First-principles data

- unsupported 6-cation-layer (001) slab cleaved from ferroelectric o-Hf0.5Zr0.5O2 (Pca21), polar axis c, Hf and Zr in alternate planes, with 2 × (O added as a peroxide) on each face per 26 Å² cell, faces named by its polarization as cut: HSE06 on r2SCAN+rVV10 geometries (remark: not checked against measurements; the film left that phase as it relaxed, and what it became depends on the search; the k-mesh can miss a band edge) ionisation energy (polarization's positive face) 7.43 eV, ionisation energy (polarization's negative face) 8.57 eV, electron affinity (polarization's positive face) 2.81 eV, electron affinity (polarization's negative face) 3.94 eV, calculated band gap (counting any surface states) 4.63 eV